First-principles data

| Compound | Symmetry | System | Method | VBM depth below vacuum [eV] | measured |
|---|---|---|---|---|---|
| alpha-quartz SiO<sub>2</sub> | - | (0001)-oriented surface, 5.5 Å thick | GGA-PBEsol | 8.3 | SiO2 (amorphous): ionisation energy 9.4 eV |
| ordered Mg<sub>0.5</sub>Zn<sub>0.5</sub>O | #160 | (11-20)-oriented surface, 8.1 Å thick | r²SCAN | 5.7 | - |